Q: What does RPBE give for ordered PtGe<sub>0.5</sub>Si<sub>0.5</sub> (space group P2<sub>1</sub>/m) (remark: doubtful: it includes the strain energy of another functional's geometry)?
A: The heat of formation is -0.50 eV atom⁻¹.

Task: estimate the DFT (PBE) result for SrSnTi<sub>2</sub>O<sub>6</sub> (strontium tin titanium oxide) (space group P4/mmm).
Answer: heat of formation -2.68 eV atom⁻¹

Q: What does PET-OMAD-S (machine-learned potential) give for W<sub>3</sub>TaSi<sub>8</sub> (tungsten tantalum silicide) (space group P2/m)?
A: The heat of formation is -0.45 eV atom⁻¹.

Q: What does DFT-LDA give for TiAsCl (space group P3m1)?
A: The heat of formation is -1.02 eV atom⁻¹.

Q: What does DFT (PBE) give for Si3Ge3N8 (space group R3) (remark: doubtful: it includes the strain energy of another functional's geometry)?
A: The heat of formation is -0.45 eV atom⁻¹.

Task: estimate the TPSS result for TaNb<sub>2</sub>SbO<sub>10</sub> (space group Pm) (remark: doubtful: it includes the strain energy of another functional's geometry).
Answer: heat of formation -2.25 eV atom⁻¹

Q: What does SevenNet-l3i5 (machine-learned potential) give for intermetallic Al<sub>2</sub>Mo (space group P-3m1)?
A: The heat of formation is -0.22 eV atom⁻¹.

Q: What does DFT (PBEsol) give for Cr<sub>2</sub>MoO<sub>9</sub> (chromium molybdenum oxide) (space group Cmmm)?
A: The heat of formation is -1.52 eV atom⁻¹.